First-principles data

A neutral Au-site vacancy (V_{Au}) in AuSrSbSe₃ in P2₁/m, No. 11 (24-atom cell) was studied in SOGGA, where its density of states within about 0.4 eV of the Fermi level equals 0.131 states/eV per atom.

Ga incorporated on the Ir sublattice (Ga_{Ir}) in IrNb₃ in Pm3̄n, No. 223 (1 in 8) was studied in vdW-DF2, where its density of states within about 0.4 eV of the Fermi level equals 0.843 states/eV per atom.

A neutral Cu-on-Sc antisite in Mg2ScCu in P4mm (32-atom cell) was studied in GGA-PBEsol, where its density of states within about 0.4 eV of the Fermi level equals 0.612 states/eV per atom.

Sb incorporated on the Ge sublattice (Sb_{Ge}) in Au₂CaGe₂ in I4/mmm, No. 139 (1 in 10) was studied in HSE06 hybrid DFT, where its density of states within about 0.4 eV of the Fermi level equals 0.246 states/eV per atom.

InPt₂Ba in P6₃/mmc, No. 194 was studied in optPBE-vdW (remark: doubtful), where its density of states within about 0.4 eV of the Fermi level equals 0.401 states/eV per atom.

Within HISS, a neutral C-site vacancy (V_{C}) (site 2 of 2) in Hf₇C₃ in R3̄m, No. 166 (30-atom cell) is found to have a density of states within about 0.4 eV of the Fermi level of 0.429 states/eV per atom.

Within r2SCAN meta-GGA, a neutral C-site vacancy (V_{C}) in GaTi₃C in Cmmm, No. 65 (30-atom cell) is found to have a density of states within about 0.4 eV of the Fermi level of 0.748 states/eV per atom.

Within r2SCAN meta-GGA, neutral antisite Al on the Cu sublattice (Al_{Cu}) in Al₄CuTi in I4/mmm, No. 139 (24-atom cell) is found to have a density of states within about 0.4 eV of the Fermi level of 0.652 states/eV per atom.

Li incorporated on the Ge sublattice (Li_{Ge}) in GeCu₂O₄ in Fddd, No. 70 (1 in 4) was studied in HSE06 hybrid DFT (remark: not the ground state; doubtful: the cell isn't fully relaxed), where its density of states within about 0.4 eV of the Fermi level equals 0.092 states/eV per atom, its spin polarisation near the Fermi level equals -88.45 %, its net spin moment of the cell equals 11 μB and its largest spin moment on one atom equals 0.868 μB.

Within DFT-LDA, GaIn₅S₈ in I4̄, No. 82 is found to have a density of states within about 0.4 eV of the Fermi level of 0.251 states/eV per atom.

LaNi4B in P6/mmm was studied in GGA-PBEsol, where its density of states within about 0.4 eV of the Fermi level equals 0.564 states/eV per atom.

Within GFN1-xTB (tight binding), Na incorporated on the Zr sublattice (Na_{Zr}) in zirconium monosulfide in P4/nmm, No. 129 (1 in 16) is found to have a density of states within about 0.4 eV of the Fermi level of 2.342 states/eV per atom.

Within LAK, Ba3CaRu2O9 in P-3m1 is found to have a density of states within about 0.4 eV of the Fermi level of 0.614 states/eV per atom.

Within r2SCAN meta-GGA, neutral antisite Co on the Ge sublattice (Co_{Ge}) (10-fold site) in Co₅Ge₃ in Cmmm, No. 65 (32-atom cell) is found to have a density of states within about 0.4 eV of the Fermi level of 0.654 states/eV per atom, a spin polarisation near the Fermi level of -19.09 %, a net spin moment of the cell of 13.15 μB and a largest spin moment on one atom of 2.006 μB.

Within GGA-PBEsol, L12 Co₃V is found to have a density of states within about 0.4 eV of the Fermi level of 1.000 states/eV per atom.

Within HSE06 hybrid DFT, S incorporated on the N sublattice (S_{N}) (site 2 of 3) in Zr₄Hf₃N₇ in R3, No. 146 (1 in 14) is found to have a density of states within about 0.4 eV of the Fermi level of 0.292 states/eV per atom.

P incorporated on the N sublattice (P_{N}) in AlMo₂N in P6₃/mmc, No. 194 (25% P) was studied in WC, where its density of states within about 0.4 eV of the Fermi level equals 0.658 states/eV per atom.

Within GGA-PBEsol, a neutral Zn-site vacancy (V_{Zn}) (next to 1 Ir, 1 La and 12 Zn) in Zn₁₁IrLa in P1̄, No. 2 (26-atom cell) is found to have a density of states within about 0.4 eV of the Fermi level of 0.383 states/eV per atom.

Within MGGAC, C substituting for N in Hf4InGaN2 in P-6m2 (1 in 8) is found to have a density of states within about 0.4 eV of the Fermi level of 0.311 states/eV per atom.

Within DFT-LDA, Ag₆YMg in C2/m, No. 12 is found to have a density of states within about 0.4 eV of the Fermi level of 0.389 states/eV per atom.

Within r²SCAN+rVV10, Pd incorporated on the Si sublattice (Pd_{Si}) in fluorite-type cobalt disilicide in Fm3̄m, No. 225 (1 in 32) is found to have a density of states within about 0.4 eV of the Fermi level of 0.372 states/eV per atom.

Within rSCAN, AgCu₃O₄ in Pmmm, No. 47 is found to have a density of states within about 0.4 eV of the Fermi level of 0.522 states/eV per atom.

Cd incorporated on the Bi sublattice (Cd_{Bi}) (5-fold site) in Bi₃Pd₄SrBa₂ in C222, No. 21 (1 in 9) was studied in HSE06 hybrid DFT, where its density of states within about 0.4 eV of the Fermi level equals 0.315 states/eV per atom.

Within GGA-PBEsol, vanadium incorporated on the Hf sublattice in Al₂Ti₃Hf in P3̄m1, No. 164 (1 in 6) is found to have a density of states within about 0.4 eV of the Fermi level of 1.000 states/eV per atom.